Sc3Co2Zn (space group P4/mmm); r2SCAN-L (remark: not the ground state; doubtful); heat of formation -0.35 eV per atom
CrPt4 (space group I4/m); SevenNet-l3i5 (machine-learned potential) (remark: not the ground state); K_0 208 GPa
NbVN2 (space group Pmm2), +0.5% uniaxial strain along [010]; DFT (r2SCAN); average DOS within approximately ±0.2 eV of the Fermi level 0.107 states/eV per atom; total energy per atom referenced to zero strain 0.358 meV per atom; axial stress under uniaxial loading (tensile positive) 2.722 GPa
Ca₄Bi₄O₈IBr₃ (space group Cm), (010)-plane biaxial strain: -1.5%, cell clamped out of plane; DFT (r2SCAN); average electron effective mass 0.63 m_0
W₂TiS₂Se₄ (space group P3m1), uniaxial strain ε = -3.6% along [112̄0]; rev-vdW-DF2; calculated band-gap energy 0.00 eV
Cu2CdSnTe4 (space group I-42m), +3% uniaxial strain along [110]; DFT (PBEsol); calculated band-gap energy 0.00 eV
InTiTe₂ (space group P4/mmm); hybrid DFT (HSE06) (remark: doubtful: it includes the strain energy of another functional's geometry); heat of formation -0.53 eV per atom
CrNi6Bi (space group P4/mmm); MACE-MPA-0 (machine-learned potential) (remark: without LO-TO splitting); top zone-centre optical mode 241 cm^-1
NbWMoSe6 (space group Cm), at 3 GPa; r2SCAN+D3(BJ); average DOS within approximately ±0.2 eV of the Fermi level 0.378 states/eV per atom
Fe2Co5Ni5 (space group C2/m), +0.5% biaxial strain in the (010) plane; EAM (force field); average volume per atom 11.1 Å3/atom
Rb₃KCd₂Pb₂ (space group Pm); PET-OMAD-S (machine-learned potential); K_0 11 GPa
Sc₄TiCd₅ (space group P4/mmm), (110) plane strained biaxially by +0.5%; DFT (PBEsol); net spin moment 0.07 μB per atom
GaSeS (space group P1̄); r2SCAN+D3(BJ); isotropic shear modulus μ (Hill approximation) 14.18 GPa; VRH Young's modulus 37.22 GPa; Poisson's ratio (Voigt–Reuss–Hill average) 0.312
ScTaN₂O (space group P4mm), at 10 GPa; HLE17 (remark: doubtful); hole effective mass (harmonic mean over directions) 1.489 m_0
MnFeSi₂ (space group Fm3̄m); OFR2; average DOS within approximately ±0.2 eV of the Fermi level 0.762 states/eV per atom; average band velocity magnitude at E_F 3.274 10⁵ m/s
CsCuAs (space group C2/m), (100) plane strained biaxially by -1%; r2SCAN+D3(BJ); average volume per atom 30.0 Å3/atom